Calculated properties

Q: What does r2SCAN meta-GGA give for WMo2Cr (space group #216)?
A: The average volume per atom is 15 Å³ per atom.

Task: estimate the r2SCAN meta-GGA result for ScRh6Ir (space group Fm-3m).
Answer: reflectance (λ = 450 nm) 68 %, reflectance (λ = 550 nm) 78 %, reflectance (λ = 633 nm) 79 % and reflectance (λ = 650 nm) 79 %

Q: What does r2SCAN meta-GGA give for Ag2AsS2 (space group #12)?
A: The Ag 4d partial density of states at the Fermi level per eV per Ag atom is 0.048, the As 4s partial density of states at the Fermi level per eV per As atom is 0.023, the As 4p partial density of states at the Fermi level per eV per As atom is 0.27 and the S 3p partial density of states at the Fermi level per eV per S atom is 0.11.

Task: estimate the r2SCAN meta-GGA result for MgInGa (space group #216).
Answer: d_NN(In–Ga) 2.80 Å and d_NN(Mg–Ga) 2.80 Å

Task: estimate the r²SCAN+SOC result for BaH4I2O10·2H2O (space group #15).
Answer: VB spin splitting 0.00 meV, k-linear spin-splitting coefficient of the valence band 0.00 eV Å, conduction-band spin splitting 0.00 meV and spin-splitting coefficient α for conduction electrons 0.00 eV Å

Q: What does r2SCAN meta-GGA give for Hf2MnCo2Al5 (space group #127)?
A: The mean Bader charge on hafnium atoms is 1.38 e, the mean Bader charge on manganese atoms is -0.07 e, the mean Bader charge on cobalt atoms is -3.16 e and the mean Bader charge on aluminum atoms is 0.72 e.

Task: estimate the r²SCAN+rVV10 result for CsTbSnI6 (space group #149).
Answer: energy offset between the first and second valence bands 0.79 eV

Task: estimate the r2SCAN meta-GGA result for GdYO2Se (space group #156).
Answer: conduction-band density-of-states effective mass 1.5 m₀, N_C (300 K) 4.4e+19 cm⁻³, energy distance to the next-lowest conduction band with the same spin orientation 0.37 eV, effective mass of a hole (m*_h) 0.85 m₀, m_dh* 2.1 m₀ and effective density of states for holes at T = 300 K 7.8e+19 cm⁻³

Task: estimate the r2SCAN meta-GGA result for Y2AlSn2 (space group #71).
Answer: Bader volume averaged over Y sites 18.0 Å³, Bader volume averaged over Al sites 21.0 Å³ and Bader volume averaged over Sn sites 35.0 Å³

Q: What does r2SCAN meta-GGA give for NpCoBeP2 (space group I-4m2)?
A: The Bader volume averaged over Np sites is 19.1 Å³, the Bader volume averaged over Co sites is 11.5 Å³, the Bader volume averaged over Be sites is 2.1 Å³ and the Bader volume averaged over P sites is 19.1 Å³.

Q: What does r²SCAN+rVV10 give for Pb5AuCl12 (space group #12)?
A: The average volume per atom is 30 Å³ per atom.

Q: What does r²SCAN+rVV10 give for HgH2SCl2 (space group #36)?
A: The average volume per atom is 19 Å³ per atom.